Simulation summary

Sn(NMe2)4 adsorbed on chlorinated monoclinic HfO2(-111), with 2.3 terminal Cl and 6.9 bridging Cl per nm², coverage 0.76 per nm², intact
functional: ωB97M-V//r2SCAN+rVV10
remark: not checked against measurements
adsorption energy (negative if bound): -0.79 eV

formation of SiH3SiH2* and HF* from Si2H6* and F* on the Si-terminated (011) facet of PtSi (unit cell with b < a < c)
functional: harmonic transition-state theory on RPBE//rev-vdW-DF2
remark: only an estimate, as no saddle converged
log10 of the forward rate constant in site⁻¹ s⁻¹ at 200 °C and unit coverages: -1.0
log10 of the forward rate constant in site⁻¹ s⁻¹ at 300 °C and unit coverages: 1.3
log10 of the forward rate constant in site⁻¹ s⁻¹ at 400 °C and unit coverages: 2.9
log10 of the reverse rate constant in s⁻¹ at 300 °C, per site at unit coverages: 8.2

TiN(100) (clean surface), reaction Ru(tmm)(CO)3 → Ru(tmm)(CO)2* + CO* (Ru(tmm)(CO)3 = tricarbonyl(trimethylenemethane)ruthenium) at a full inhibitor layer of benzotriazole (bound by benzotriazole → C6H4N3* + ½ H2; 5.0 per nm²), 1.78 nm² cell
functional: optB88-vdW//r2SCAN+rVV10
remark: not checked against measurements; a surface atom is drawn up, over an unknown barrier; from a constrained structure, not a true saddle; its electronic state is in doubt
transition-state energy relative to the separated reactants: 5.69 eV
activation barrier from the adsorbed state: 6.19 eV
ΔE_TS, inhibited minus uninhibited surface, each at its best site: 6.27 eV

gaseous ZrCp(NH2)3, name: triamido(cyclopentadienyl)zirconium
functional: ωB97M-V//ωB97X-D3(BJ)
remark: more diffuse functions might bind the anion more; the ion is at best metastable
Zr 4d contribution to the orbital occupied by the extra electron at the optimized anion geometry: 72 %
C 2p contribution to the orbital occupied by the extra electron at the optimized anion geometry: 10 %
H 1s contribution to the orbital occupied by the extra electron at the optimized anion geometry: 6 %
Zr 5s contribution to the orbital occupied by the extra electron at the optimized anion geometry: 4 %
proportion of the added electron's orbital lying outside the occupied shells of the free atoms at the optimized anion geometry: 5 %
RMS orbital radius of the additional electron in the relaxed negative ion: 2.0 angstrom

amorphous-phase InGaZnO4, In atom (neighbours O at 2.04, 2.14, 2.19 and 2.19 Å; nearest metal Zn at 3.13 Å; 1.96 Å from the defect) with the most spin in its sphere at an O vacancy (charge +1; the missing O was bonded to 3 In and 1 Zn; nearest metals Zn at 1.8 Å, In at 2.0 Å, In at 2.3 Å, In at 2.5 Å and Ga at 3.6 Å)
functional: LAK on r2SCAN geometries
remark: a learned potential made the glass; this form is never the stable one in HSE06
N_s↑ − N_s↓ in the atom's PAW sphere: 0.033 electrons
p-projected spin density integrated over the atomic PAW sphere: 0.039 electrons
l = 2 spin population in the atom's PAW augmentation sphere: 0.012 electrons

isolated neutral Fe–Cs diatomic system, lowest electronic state found, relative to the separate atoms
functional: scalar-relativistic MP2
remark: not checked against measurements; far from CCSD(T), as second order isn't enough
interaction potential at an internuclear distance of 1.4 Å: 24.50 eV
interaction potential at an internuclear distance of 1.5 Å: 14.75 eV
interaction potential at an internuclear distance of 1.6 Å: 8.813 eV

adsorbate-free Cu(100), recoil ejection of Cu from the surface, kick along the outward normal to the Cu atom, which has 8 Cu-Cu bonds to the surface and is outermost, 1.01 nm² cell at 0 K, one trajectory after a recoil of 5.133 eV
functional: r2SCAN molecular dynamics
remark: may be off, as the trajectory didn't conserve energy well
restoring force on the copper atom at t = 139.58 fs: 0.43 eV/Å
restoring force on the copper atom at t = 175.45 fs: 0.22 eV/Å

CuAl2 (space group I4/mcm), free-standing wire, 1 nm across and running along [100],, 33 atoms per repeat, as Al22Cu11
functional: DFT-r2SCAN
remark: not checked against measurements; partly reconstructed from the ideal cut
energy per atom relative to the bulk crystal at 0 K: 0.515 eV/atom
excess energy per unit nominal surface area at 0 K: 1.44 J/m²

FeSi-type ZrSb, r2SCAN structure
functional: r2SCAN + SOC
ρλ at constant λ: 19.4 ×10⁻¹⁶ Ω m²

O_i in a-In-Ga-Zn-O (In:Ga:Zn = 2:1:3), at a site where it rests at charge 0 as a peroxide ion, with O bonded to In at 2.09 Å, In at 2.19 Å, and O bonded to In at 2.20 Å, Zn at 2.24 Å
functional: DFT-r2SCAN
remark: a learned potential made the glass; not checked against measurements, and a related check on crystals missed; a single hole may be bound too weakly; one site in one model
effective electron correlation energy (U): -0.01 eV

W native oxide, modeled as a-WO3 with 4.1 OH/nm², reaction O-H* + HfCl4 → O-HfCl3* + HCl, 1.46 nm² cell, gas at 10 Pa
functional: transition-state theory on ωB97M-V//r2SCAN+rVV10
remark: r2SCAN+rVV10 missed its lab check on sticking probabilities; one patch of a glass that a learned potential made
Arrhenius activation energy of the reaction from the adsorbed state at 250 °C: 0.43 eV
log10 of the first-order rate constant for reaction of the adsorbed species, in s⁻¹, at 250 °C: 8.5
log10(k_−1/s⁻¹) for the reverse step at 250 °C: 10.0
log10 of the reactive sticking probability at 250 °C: 0.0

aluminum substituted for silicon at the (101) twin boundary in MnP-structured NiSi, one solute atom per 1.01 nm²
functional: RPBE
remark: not checked against measurements
segregation energy at the most stable site, relative to a substitutional site in bulk NiSi (negative = favorable segregation): -0.13 eV

CH3NCH adsorbed on Al-terminated Al3Ti(110)
functional: RPBE//rev-vdW-DF2
remark: the same calculation in rev-vdW-DF2 missed its lab check
formation energy relative to CH4(g), NH3(g) and H2(g): 3.20 eV

amorphous-phase Ga2O3, O atom (bonded to 3 Ga; 2.62 Å from the defect) at interstitial H (charge -1; as a hydroxyl; nearest metals Ga at 2.4 Å, Ga at 2.5 Å, Ga at 2.5 Å, Ga at 2.6 Å and Ga at 2.7 Å)
functional: LAK on r2SCAN geometries
remark: such values missed their lab check; a learned potential made the glass; metals trap two of the electrons, and in HSE06 such forms are almost never as stable as charge +1; includes a lasting rearrangement of the glass
oxygen-17 quadrupolar coupling C_Q: 4.11 MHz

NiAl (space group Pm-3m), isolated 3.04 nm thick (110) slab, 15 atomic layers, with 8.6 O atoms/nm² adsorbed in an ordered layer on the top face, 300 K, current along [1-10]
functional: DFT-r2SCAN
remark: not checked against measurements
conductance per unit width in the ballistic limit (Fermi energy shifted by -0.2 eV): 21.8 G₀/nm
conductance per unit width in the ballistic limit (Fermi energy shifted by -0.1 eV): 22.9 G₀/nm
conductance per unit width in the ballistic limit (Fermi energy shifted by +0.1 eV): 23.5 G₀/nm
conductance per unit width in the ballistic limit (Fermi energy shifted by +0.2 eV): 24.3 G₀/nm

AlN(0001), with NH2 on three in four of the top Al atoms and NH3 on the rest, reaction N-H* + Si(nPr)(OMe)3 → N-Si(nPr)(OMe)2* + MeOH (Si(nPr)(OMe)3 = trimethoxy(propyl)silane), 1.00 nm² cell, gas at 10 Pa
functional: transition-state theory on r2SCAN+rVV10
remark: this method missed its lab check on sticking probabilities; a higher saddle may lie on the way; the polar slab has an unscreened field
log10 of the site-normalized net reaction rate in s⁻¹ at 150 °C, with competing channels neglected: -14.7
log10 of the site-normalized net reaction rate in s⁻¹ at 250 °C, with competing channels neglected: -12.8
log10 of the site-normalized net reaction rate in s⁻¹ at 350 °C, with competing channels neglected: -11.5
log10 of the site-normalized net reaction rate in s⁻¹ at 450 °C, with competing channels neglected: -10.5

gas-phase reaction Nb(OMe)5 + NH3 → Nb(NH2)(OMe)4 + MeOH
functional: transition-state theory on PBE0-D3(BJ)
remark: not checked against measurements; the saddle lies below the separated products; the barrier from the reactants' complex may be much higher
common logarithm of the pseudo-unimolecular rate constant in s⁻¹ at 200 °C with the co-reactant at 100 Pa: 0.4
common logarithm of the pseudo-unimolecular rate constant in s⁻¹ at 300 °C with the co-reactant at 100 Pa: 0.6
common logarithm of the pseudo-unimolecular rate constant in s⁻¹ at 400 °C with the co-reactant at 100 Pa: 0.8

insertion reaction InCl3 + SiH2 → In(SiH2Cl)Cl2 in the gas phase
functional: r2SCAN-D4//ωB97X-D3(BJ)
molar reaction enthalpy Δ_rH at T = 298 K: -275.7 kJ mol⁻¹

gas-phase dissociative electron attachment e⁻ + Nb(NtBu)Br2 → Nb(NtBu)Br + Br⁻
functional: r2SCAN-D4//ωB97X-D3(BJ)
remark: not checked against measurements
0 K thermochemical threshold energy: 1.04 eV

gas-phase reaction ZrCpF3 → ZrCpF2 + F
functional: PBE0-D3(BJ)
Zr-F bond length to the leaving ligand in the reactant: 1.911 angstrom
total Mayer-Wiberg bond order to the leaving ligand: 0.82
relaxed force constant of the bond that breaks: 371 N/m
Σq_Bader over the atoms of the leaving ligand, reactant state: -0.71 e
D_e to unrelaxed fragments: 649 kJ mol⁻¹

gas-phase electron-impact dissociative ionization CHF2I + e⁻ → H⁺ + CF2I + 2e⁻
functional: PBE0-D3(BJ)//ωB97X-D3(BJ)
0 K thermochemical threshold energy: 17.63 eV

0.25 ML O(fcc)/Ir(111)-(2×2), surface Ir atom (bonded to 9 Ir, and to I of the adsorbate; 1.2 Å below the adsorbate-free surface's top heavy atom) beside intact adsorbed HI, coverage 0.98 per nm²
functional: r2SCAN ΔSCF on r2SCAN+rVV10 geometries
remark: its lab check passed, but had no case like this; at best metastable, as a reacted form is lower
Ir 4f7/2 BE (vs. E_F, one-point calibration to experiment): 60.38 eV
Ir 4f7/2 BE shift from the substrate signal: -0.42 eV
initial-state Ir 4f7/2 chemical shift referenced to the substrate signal: -0.51 eV
final-state (screening) contribution to the Ir 4f7/2 binding energy shift from the substrate line: 0.09 eV

BNB adsorbed on the Mo(321) surface
functional: r2SCAN+rVV10//rev-vdW-DF2
remark: the same calculation in rev-vdW-DF2 missed its lab check
formation energy relative to BH3(g), NH3(g) and H2(g): -3.66 eV

BH2 adsorbed on the Ru(10-11) surface
functional: rev-vdW-DF2
q_Bader(ads): -0.25 e
work-function difference between the surface with and without the adsorbate, one adsorbate per 0.93 nm²: -0.09 eV
highest unscaled harmonic adsorbate frequency ω_max: 1860 cm^-1